Computed values

## hexagonal ZrO
r2SCAN+SOC results
density of states within about 0.4 eV of the Fermi level: 0.054 states/eV per atom

## Al5Ru (I4/mcm)
LAK results
density of states within about 0.4 eV of the Fermi level: 0.421 states/eV per atom

## famatinite-type Cu3AsSe4, Ag dopant on a Cu site (site 2 of 2), 1 out of 12
r2SCAN+D3(BJ)+SOC results
density of states within about 0.4 eV of the Fermi level: 0.346 states/eV per atom

## AlGa2Sr2 (C2/m)
HSE03 results
density of states within about 0.4 eV of the Fermi level: 0.432 states/eV per atom

## HfSc2N3 (P-3m1), P dopant on a N site (next to 3 Hf and 3 Sc), 1 out of 12
HSE06 results
density of states within about 0.4 eV of the Fermi level: 0.150 states/eV per atom

## Cu2LaSb2Se2O4 (Fmmm), Ag dopant on a Cu site, 1 out of 6
r2SCAN results
remark: doubtful: the average over energy may be far from the value at the Fermi level itself, and can even change the other way
density of states within about 0.4 eV of the Fermi level: 0.259 states/eV per atom

## InNi2CoSb (P-6m2), neutral interstitial In, 30-atom supercell
PBEsol results
density of states within about 0.4 eV of the Fermi level: 0.781 states/eV per atom

## V3NbO8 (Pm), neutral vacancy on the vanadium sublattice (site 1 of 3), 24-atom supercell
PBEsol results
density of states within about 0.4 eV of the Fermi level: 0.294 states/eV per atom
spin polarisation near the Fermi level: 72.26 %
net spin moment of the cell: 3 μB
largest spin moment on one atom: 0.604 μB